DFT results

| Crystal | Space group | Method | net spin moment [μB per atom] |
|---|---|---|---|
| Pd8IrSe15 | P1 | r²SCAN+rVV10 | 0.00 |
| La2Ni21B6 | Fm-3m | r2SCAN meta-GGA | 0.04 |